DFT results

With r2SCAN, we obtain for orthorhombic MnGeN₂ a mean on-site force constant Φ_ii of Mn of 152 N/m, a mean on-site force constant Φ_ii of Ge of 424 N/m and a mean on-site force constant Φ_ii of N of 288 N/m.